Calculated properties

Compound; System; Functional; Remark; Result
Ni replacing Si at the Σ5 (310) symmetric tilt boundary about [001] in fluorite-structured NiSi2; substituting for Si 1.8 Å from the boundary plane, one antisite atom per 0.92 nm²; r²SCAN; not checked against measurements; segregation energy from a substitutional site in bulk NiSi2 (negative if bound) 0.42 eV
Cl substituting for Ni at the metastable form of the coincidence interface of Si-terminated NiSi2(111) with N-terminated TiN(111); one solute atom per 0.88 nm², matched at 7:12 surface cells, rotated by 10.9°, TiN strained by -2.8% and -2.8%; r²SCAN; "not checked against measurements; an idealized interface, with no sites tried inside the TiN; the clean interface may be only metastable; the solute relaxes over 1 Å off that site"; segregation energy from a substitutional site in bulk NiSi2 (negative if bound) (most stable site) -4.30 eV